Calculated properties

* BiGeTe3 in P-31m: HSEsol heat of formation -0.18 eV per atom
* Pd5Si2 in C2/c: r²SCAN heat of formation -0.60 eV per atom